At the MACE-MPA-0 (machine-learned potential) level, Re substituting for Ge in Hf3Ge2 (space group P4/mbm) (1 in 12) shows a substitution energy of 1.9 eV.